Li4TiS4 in I-42m was studied in r2SCAN+rVV10, where its volume per atom equals 20.1 Å3/atom. Within DFT-r2SCAN, half-Heusler MgPtSb in F-43m is found to have a ΔE_f of -0.79 eV per atom. Within r2SCAN+rVV10, Na4TlI5 in I4/m is found to have a net spin moment of 0.00 μB/atom. CoMn3Se4 in I-42m was studied in r2SCAN+rVV10, where its conduction-band-edge exchange splitting ΔE_ex equals 0.38 eV. Ba3GaSb3 in Pnma was studied in r2SCAN+rVV10, where its ΔE_f equals -1.12 eV per atom. Within DFT-r2SCAN, WC in P63/mmc is found to have a ρ of 15.50 g/cm3, a cohesion energy of 7.73 eV per atom and a total density of states (TDOS) at E_F of 0.308 per eV per atom. In the lab, WC (hexagonal, P-6m2) shows a density of 15.63 g/cm³ and a cohesive energy of 8.31 eV per atom (atomization energy from thermochemical data at 298 K). Within DFT-r2SCAN, NiCuZn2 in I4/mmm is found to have a net spin moment of 0.00 μB/atom. ScBeCH in R-3m was studied in DFT-PBEsol, where its net spin moment equals 0.00 μB/atom. ThGeSe in I4/mmm was studied in DFT-r2SCAN, where its volume per atom equals 24.2 Å3/atom. Within r2SCAN+rVV10, CsNa2BSe3 in Pmmn is found to have a ρ of 3.61 g/cm3, a formation energy with respect to competing phases of 6 meV atom⁻¹ and a cohesion energy of 3.50 eV per atom. PaO2 in Fm-3m was studied in DFT-r2SCAN, where its calculated band-gap energy equals 0.00 eV. Within DFT-r2SCAN, CaBeSiO4 in P21/c is found to have a ρ of 3.13 g/cm3 and a cohesion energy of 6.29 eV per atom. Within DFT-PBE, Si is found to have a calculated band-gap energy of 0.61 eV. In the lab, it shows a band gap of 1.11 eV (300 K). La3TiSb5 in P63/mcm was studied in r2SCAN+rVV10, where its ΔE_f equals -1.19 eV per atom. Co2V3O8 in R-3 was studied in r2SCAN+U, where its maximum local moment m_max equals 2.47 μB, its saturation magnetization equals 0.25 T and its energy of the lowest non-ferromagnetic order relative to the ferromagnetic state equals -29 meV per magnetic atom. Within DFT-HSE06, MnPdF4 in Cmmm is found to have a calculated direct band gap of 2.53 eV and a ρ of 4.79 g/cm3.